Computed values

TlCrCl3 [Pnma] by r2SCAN+U+rVV10 shifted to the HSE06 gap => RI at 589 nm (along a) 2.01, real part of the refractive index for E ∥ b at 589 nm 2.04, refractive index for 589 nm light polarised parallel to the c-axis 2.04
BiLa₃O₆ [R3̄] by r2SCAN shifted to the HSE06 gap => ordinary index no at 589 nm (E ⊥ c) 2.16, refractive index for 589 nm light polarised parallel to the c-axis 2.13
Nb₂K₄Si₈O₂₃ [P1̄] by r2SCAN shifted to the HSE06 gap => RI at 589 nm (23° from the c axis) 1.62, RI at 589 nm (vibration direction 50° from b) 1.63, refractive index at 589 nm for light polarized at 42° to a 1.67
Tl₂KRbI₄ [P2/m] by r2SCAN+rVV10 shifted to the HSE06 gap => RI (λ = 589 nm, ⊥ ab plane) 2.07, real part of the refractive index for E ∥ b at 589 nm 2.09, RI at 589 nm (along a) 2.09
zinc tin diarsenide [P4̄m2] by r2SCAN+rVV10 shifted to the HSE06 gap => ordinary index no at 589 nm (E ⊥ c) 4.15, refractive index for 589 nm light polarised parallel to the c-axis 4.40
SnIn₂O₅ [Pnma] by r2SCAN shifted to the HSE06 gap => RI at 589 nm (along a) 2.06, real part of the refractive index for E ∥ b at 589 nm 2.09, refractive index for 589 nm light polarised parallel to the c-axis 2.08
C₂H₃CuN₄ [P2₁/c] by r2SCAN+rVV10 shifted to the HSE06 gap => principal refractive index at 589 nm (axis close to the bc-plane normal) 1.74, RI at 589 nm (6° from the c axis) 2.02, real part of the refractive index for E ∥ b at 589 nm 2.03
UNa₆O₆ [R3̄] by r2SCAN shifted to the HSE06 gap + SOC => ordinary index no at 589 nm (E ⊥ c) 1.75, refractive index for 589 nm light polarised parallel to the c-axis 1.77
IrNiKBr₆ [P312] by r2SCAN+U+rVV10 shifted to the HSE06 gap => ordinary index no at 589 nm (E ⊥ c) 2.10, refractive index for 589 nm light polarised parallel to the c-axis 1.99
GeBr2F10 [P21/c] by r2SCAN+rVV10 shifted to the HSE06 gap => real part of the refractive index for E ∥ b at 589 nm 1.55, RI at 589 nm (6° from the c axis) 1.59, principal refractive index at 589 nm (axis close to the bc-plane normal) 1.78
PaSrBr₆ [C2/c] by r2SCAN+rVV10 shifted to the HSE06 gap => 589 nm index of refraction with vibration direction nearly normal to (001) 1.75, refractive index at 589 nm for light polarized at 3° to a 1.77, real part of the refractive index for E ∥ b at 589 nm 1.77
URbO₃Cl [P2₁/m] by r2SCAN shifted to the HSE06 gap + SOC => RI (λ = 589 nm, ⊥ ab plane) 1.82, RI at 589 nm (along a) 1.84, real part of the refractive index for E ∥ b at 589 nm 1.93
CuLiBr₂ [I4̄2d] by r2SCAN shifted to the HSE06 gap => ordinary index no at 589 nm (E ⊥ c) 1.87, refractive index for 589 nm light polarised parallel to the c-axis 1.89
C₆H₄Cl₂N₂Ni [Pnma] by r2SCAN+rVV10 shifted to the HSE06 gap => RI at 589 nm (along a) 1.85, real part of the refractive index for E ∥ b at 589 nm 1.66, refractive index for 589 nm light polarised parallel to the c-axis 2.01
Zn2InGaO5 [P63/mmc] by r2SCAN shifted to the HSE06 gap => ordinary index no at 589 nm (E ⊥ c) 1.97, refractive index for 589 nm light polarised parallel to the c-axis 1.96
C₁₅H₁₄N₄O₄ [P1̄] by r2SCAN+rVV10 shifted to the HSE06 gap => RI at 589 nm (vibration direction 46° from b) 1.68, refractive index at 589 nm for light polarized at 44° to a 2.00, RI at 589 nm (vibration direction 44° from b) 2.50
Np₃BiK₄S₈ [R3̄m] by r2SCAN+rVV10 shifted to the HSE06 gap => ordinary index no at 589 nm (E ⊥ c) 2.49, refractive index for 589 nm light polarised parallel to the c-axis 2.40
Cr₂AlTlO₈ [C2/m] by r2SCAN shifted to the HSE06 gap => RI at 589 nm (along a) 2.16, real part of the refractive index for E ∥ b at 589 nm 2.24, RI (λ = 589 nm, ⊥ ab plane) 2.24
Pb2CoNpO8 [Cmmm] by r2SCAN shifted to the HSE06 gap => RI at 589 nm (along a) 3.20, real part of the refractive index for E ∥ b at 589 nm 2.77, refractive index for 589 nm light polarised parallel to the c-axis 2.74
potassium iodate [R3] by r2SCAN shifted to the HSE06 gap => ordinary index no at 589 nm (E ⊥ c) 1.98, refractive index for 589 nm light polarised parallel to the c-axis 1.78 [observed: KIO3 (monoclinic): refractive index 1.828 (single crystal, at 589 nm, middle principal value); KIO3 (triclinic, P1): refractive index 1.6959 (single crystal, at 589 nm, least principal value, 298 K)]
CsGdMnO3 [Cmcm] by r2SCAN+U shifted to the HSE06 gap => RI at 589 nm (along a) 1.95, real part of the refractive index for E ∥ b at 589 nm 1.87, refractive index for 589 nm light polarised parallel to the c-axis 1.94
KGeSe₃ [P1̄] by r2SCAN+rVV10 shifted to the HSE06 gap => RI at 589 nm (7° from the c axis) 2.56, RI at 589 nm (vibration direction 19° from b) 2.70, refractive index at 589 nm for light polarized at 43° to a 3.39
BiAlSeCl4 [I-4] by r2SCAN+rVV10 shifted to the HSE06 gap => ordinary index no at 589 nm (E ⊥ c) 2.20, refractive index for 589 nm light polarised parallel to the c-axis 2.22
C₂H₃ClCu₂N₄S [C2/c] by r2SCAN+rVV10 shifted to the HSE06 gap => real part of the refractive index for E ∥ b at 589 nm 1.85, RI at 589 nm (25° from the c axis) 2.01, refractive index at 589 nm for light polarized at 38° to a 2.07